Task: estimate the EAM (force field) result for PtAu (P4/mmm) (-1% biaxial strain in the (110) plane).
Answer: lowest zone-centre optic mode frequency (negative when imaginary) 102.1 cm⁻¹